Simulation summary

CrAsSiO (Pmmn), spins parallel
functional: HSE06
net moment: 1.0 μB per atom

A-type plutonium(III) oxide, +1.2% axial strain in the [11-20] direction
functional: r2SCAN
net moment: 2.0 μB per atom